DFT results

PBEsol run on tetragonal Al2Cu in I4/mcm, tetragonal, randomly placed Zr atoms on Al sites, c = 11.9/100 per lattice site, or 18% relative to Al sites only (remark: many defects may have changed form on relaxing) finished: crystal density = 5.11 g/cm3, ΔV/V0 vs. the defect-free crystal with equal site count (uncertainty ≥ 0.5 percentage points) = 4.9 %
one-shot HSE06 on r²SCAN+rVV10 orbitals and geometries run on a free-standing (001) film of 6 cation layers cut from brookite (Pbca) TiO2, indexed on a 9.2 × 5.4 × 5.1 Å cell, with 1 × (3 O replaced by 2 N) on each face per 50 Å² cell (remark: this method missed its lab check; the k-mesh can miss a band edge) finished: depth of the bulk valence band maximum below the average of the two surface vacuum levels = 8.09 eV